Crystal, Space group, Method, Magnetic moment [μB per atom]
BaO2Pd, "Pnma, #62", HSEsol, 0.0
CMgN4SrZr3, "R3m, #160", r2SCAN, 0.0
Ca2O8P2Pd, "C2/m, #12", r2SCAN, 0.0
MnMoZr, "Imma, #74", r2SCAN, 0.0